ilmenite-type CuVO3 (R-3, No. 148)
functional: the study of doping limits (r2SCAN, against HSE06's band edges)
n-type doping limit (E_CBM − E_F): 0.23 eV
p-type doping limit relative to the valence band maximum: 0.26 eV
lower of the two doping limits, each measured into the gap from its band edge: 0.23 eV

GeAs2 (Pbam)
functional: the study of doping limits (r2SCAN+rVV10, against HSE06's band edges)
n-type doping limit (E_CBM − E_F): -0.07 eV
p-type doping limit relative to the valence band maximum: -0.18 eV

ZnSc2Se4 (Fd-3m, No. 227)
functional: the study of doping limits (r2SCAN, against HSE06's band edges)
n-type doping limit (E_CBM − E_F): -0.76 eV
p-type doping limit relative to the valence band maximum: -0.20 eV
higher of the two doping limits, each measured into the gap from its band edge: -0.20 eV

Mg2CdSe3 (Cc, No. 9)
functional: the study of doping limits (r2SCAN+rVV10, against HSE06's band edges)
n-type doping limit (E_CBM − E_F): -0.30 eV
p-type doping limit relative to the valence band maximum: 0.25 eV

Sr3Ga2O6 (I4/mmm, No. 139)
functional: the study of doping limits (r2SCAN, against HSE06's band edges)
n-type doping limit (E_CBM − E_F): -0.06 eV
p-type doping limit relative to the valence band maximum: 0.83 eV

Hg3CdTe4 (P-43m, No. 215)
functional: the study of doping limits (r2SCAN, against HSE06's band edges)
n-type doping limit (E_CBM − E_F): -0.69 eV
p-type doping limit relative to the valence band maximum: -0.27 eV
lower of the two doping limits, each measured into the gap from its band edge: -0.69 eV

Na3YSi2O7 (P6_3, No. 173)
functional: the study of doping limits (r2SCAN, against HSE06's band edges)
n-type doping limit (E_CBM − E_F): 0.37 eV

CuAlTe2 (I-42d)
functional: the study of doping limits (r2SCAN+rVV10, against HSE06's band edges)
n-type doping limit (E_CBM − E_F): 1.44 eV
p-type doping limit relative to the valence band maximum: -0.33 eV